r2SCAN on HSE06 geometries run on wurtzite zinc monoxide (space group P63mc, hexagonal), complex formed by a copper-for-zinc substitution and a nitrogen-for-oxygen substitution, charge +2, spin 1, about Cs symmetry, nucleus: O with 1 Cu at 1.85 Å and 3 Zn at 1.96 to 2.00 Å, 2.99 Å from the atom with the most spin, mean of 2 alike finished: quadrupole coupling eQVzz/h of ¹⁷O = -1.14 MHz, net spin on the atom (in its Voronoi cell) = 0.075 electrons
DD-PBE0 on HSE06 geometries run on baddeleyite (zirconium(IV) oxide), nitrogen-for-oxygen substitution, charge 0, spin 1/2, on the O site with 3 Zr at a mean 2.09 Å, about C1 symmetry, nucleus: O with 3 Zr at 2.05 to 2.15 Å, 2.83 Å from the atom with the most spin (remark: this charge is never the stable one; the sign means little, as η is near 1) finished: quadrupole coupling eQVzz/h of ¹⁷O = -0.47 MHz